Within DD-PBE0, H_i in a melt-quenched a-InGaZnO₄ model, dT/dt = -3 K/ps during the quench (S5 (168-atom structural model)) (remark: a learned potential made the glass; not checked against measurements) is found to have a (+1/-1) CTL below the CBM (minimum-energy site for each charge, hydridic H only at -1) of -0.35 eV and a thermodynamic (+1/-1) level measured downwards from the conduction band minimum, with the site optimized separately for each charge state of -0.27 eV. the aqueous cleavage of the In-O bond of In(OH)F(H2O)-OIn(OH)2(H2O) (a cluster model of In2O3) by acid hydrolysis with H3O⁺ (3 further explicit waters, etchant at 1 mol/L, hydrolysis) was studied in ωB97M-V/C-PCM//B3LYP-D4 (remark: this method missed its lab check; the change with temperature is unreliable; the metal has fewer neighbors than in many solids, so may react far more easily than its film; the metal may hold too few waters; ωB97M-V's barriers on metals are below measured ones; forms with a further bridge, which can be much lower, were left out), where its lg(k/s⁻¹) per bond from Eyring theory at 80 °C and c(etchant) = 1 mol/L equals 2.1 and its lg(k/s⁻¹) per bond from Eyring theory at 160 °C and c(etchant) = 1 mol/L equals 3.9. Pt substituting for Si (Pt_{Si}) in alpha-quartz silica in P3₂21 (charge-state-specific ground-state geometry) was studied in DFT-HSE06 (remark: the spin is unsure; not checked against measurements), where its ε(+/0) − Ev equals 1.24 eV, its pressure coefficient of the (+1/0) charge transition level with respect to the valence band edge equals 171 meV/GPa and its rate of change with pressure of EC − ET for the (+1/0) level equals -66 meV/GPa. Within HSE06 on r2SCAN geometries, an In atom (bonded to 5 O at 2.07 to 2.37 Å) in In-Ga-Zn oxide (amorphous, 4:2:3 metal atomic ratio) (defect-free, melt-quenched sample 4) (remark: such values missed their lab check, which had only other elements; a learned potential made the glass) is found to have a ¹¹⁵In C_Q of -135 MHz. Within r2SCAN+rVV10, the reaction Ru(EtCp)2 → Ru(EtCp)* + EtCp* (Ru(EtCp)2 = bis(ethylcyclopentadienyl)ruthenium) on amorphous HfO₂ surface bearing 6.7 OH groups per nm² (slab cell with a surface area of 1.19 nm²) (remark: not checked against measurements; one patch of a glass that a learned potential made) is found to have an energy change of reaction from isolated reactants to adsorbed products of 1.53 eV. Within r2SCAN+rVV10//rev-vdW-DF2, *SiCl₂ → *SiCl + *Cl over Ru(0001) (remark: the same calculation in rev-vdW-DF2 missed its lab check) is found to have a forward activation barrier from the adsorbed reactant of 0.08 eV and a transition-state energy referenced to the vapor-phase reactant of -3.82 eV. Within r2SCAN+rVV10, tricarbonyl(1,3-cyclohexadiene)ruthenium adsorbed on Mo(110), with half a layer of O in threefold hollows (2×1) (molecularly adsorbed at 0.89 per nm²) (remark: at best metastable, as a reacted form is lower in r2SCAN+rVV10) is found to have a substrate deformation energy E_def,sub of 0.72 eV, a molecular deformation energy on adsorption of 2.86 eV, an adsorbate-surface interaction energy relative to the deformed fragments of -5.28 eV and an E_ads,nl (nonlocal dispersion part of the adsorption energy) of -1.01 eV. Within HSE06 on r2SCAN+rVV10 geometries, a free-standing (001) film of 6 cation layers cut from polar orthorhombic (Pca21) Hf0.5Zr0.5O2 (polar axis c, Hf and Zr in alternate planes, with 2 HF taken up on each face per 26 Å² cell, faces named by its polarization as cut) (remark: not checked against measurements; the film left that phase as it relaxed, and what it became depends on the search; sensitive to the arrangement of H) is found to have a vacuum level offset ΔE_vac (positive polar face minus negative polar face) of 0.00 eV. Bi at a substitutional site paired with an interstitial N atom (Bi_{Si}–Nᵢ) in diamond cubic silicon (charge 0, atom: N with 3 Si at 1.72 to 1.77 Å, part of the defect) was studied in PBEsol ΔSCF on r2SCAN geometries (remark: such values missed their lab check; one k-point can split like atoms by about 0.3 eV), where its ΔEB(N 1s) relative to N_Si (q = -1) equals -0.37 eV. L12 NbZn₃ (r2SCAN-relaxed structure) was studied in DFT-PBEsol, where its ρ₀λ product (constant mean free path approximation) equals 14.8 ×10⁻¹⁶ Ω m². Within DFT-r2SCAN, an O atom (bonded to 2 Ga and 1 Zn; 2.76 Å from the defect) at an O vacancy (charge +2; the missing O was bonded to 2 Ga and 2 Zn; nearest metals Ga at 1.8 Å, Zn at 2.3 Å, Zn at 2.6 Å, Ga at 2.6 Å and Zn at 3.0 Å) in amorphous oxide of Ga and Zn in the atomic ratio 2:1 (remark: such values missed their lab check; a learned potential made the glass; includes a lasting rearrangement of the glass) is found to have a ¹⁷O C_Q of 6.39 MHz and an asymmetry ηQ of the quadrupole coupling tensor of 0.54.